Crystal & Space group & System & Functional & Remark & Highest Γ-point phonon frequency [cm^-1] \\
\hline
Au$_5$Ta & C2/m & - & r²SCAN & without LO-TO splitting & 158 \\
CoSiO$_3$ & Pmma & - & r²SCAN+rVV10 & without LO-TO splitting & 1113 \\
PbMgSeS & P1 & - & PET-MAD-S 1.6 (machine-learned potential) & without LO-TO splitting & 363 \\
InAg$_3$Sb$_2$ & I4/mmm & - & r²SCAN & without LO-TO splitting & 168 \\
BaLiSF & P4/nmm & - & r²SCAN+D4 & without LO-TO splitting & 445 \\
Ca4AsSbO & I4mm & +1.6% biaxial strain in the (100) plane & MACE-MPA-0 (machine-learned potential) & without LO-TO splitting & 365 \\
SnZn$_2$SiAs$_4$ & I-42m & at 1 GPa & PBEsol & without LO-TO splitting & 409 \\
LaZnAl & Imm2 & - & r²SCAN & without LO-TO splitting & 262 \\